At the r2SCAN+U level, Cu4O9P2 (#62) shows a mean Bader atomic volume of copper of 10.7 Å3, a mean Bader atomic volume of phosphorus of 2.8 Å3 and a mean Bader atomic volume of oxygen of 13.6 Å3.
According to r2SCAN shifted to the HSE06 gap, BaO6RhSr2 (#14) has a static refractive index n(0) of 2.58, a high-frequency relative permittivity of 6.66, a n(589 nm) of 3.35, a long-wavelength Δn of 0.062, a birefringence Δn at 589 nm of 0.640 and an energy at which direct absorption first reaches 1 per micrometre of 1.59 eV.
According to DFT-r2SCAN, Zr4Al11Si (Pmmm) has an atomic volume of 17.0 Å³ per atom.
At the DFT-r2SCAN level, Ag3LaSr (#63) shows an elastic stiffness C11 of 48.6 GPa, an elastic stiffness C12 of 28.4 GPa, an elastic stiffness C13 of 35.7 GPa, an elastic stiffness C22 of 78.1 GPa, an elastic stiffness C23 of 49.9 GPa and an elastic stiffness C33 of 73.5 GPa.